First-principles data

Task: estimate the DFT (r2SCAN) result for BaIn2O4 [P21/m, no. 11].
Answer: maximum polar LO phonon wavenumber 550 cm⁻¹